DFT results

Ag6Al [I4/mmm]
functional: r²SCAN
colour CIELAB (L*): 88
colour CIELAB (a*): -1
colour CIELAB (b*): 1
colour CIELAB (C*): 2

Zr2Al3Si2 [C2/m]
functional: r²SCAN
colour CIELAB (L*): 77
colour CIELAB (a*): 1
colour CIELAB (b*): -1
colour CIELAB (C*): 1

TaPd5Pt2 [Pbam]
functional: r²SCAN
colour CIELAB (L*): 84
colour CIELAB (a*): 1
colour CIELAB (b*): 3
colour CIELAB (C*): 3

Sn2SbSe [P4/mmm]
functional: r2SCAN+rVV10
colour CIELAB (L*): 87
colour CIELAB (a*): 2
colour CIELAB (b*): -2
colour CIELAB (C*): 3

Ba3Au2As4 [C2/m]
functional: r2SCAN+rVV10
colour CIELAB (L*): 68
colour CIELAB (a*): -2
colour CIELAB (b*): -1
colour CIELAB (C*): 2

Hf4AlP [P4/mcc]
functional: r²SCAN
colour CIELAB (L*): 77
colour CIELAB (a*): 0.00
colour CIELAB (b*): 2
colour CIELAB (C*): 2

Ni3CuBe2 [P4/mmm]
functional: r²SCAN
colour CIELAB (L*): 83
colour CIELAB (a*): 0.00
colour CIELAB (b*): 5
colour CIELAB (C*): 5

ScZrCSe [P-6m2]
functional: r²SCAN
colour CIELAB (L*): 70
colour CIELAB (a*): -6
colour CIELAB (b*): 1
colour CIELAB (C*): 6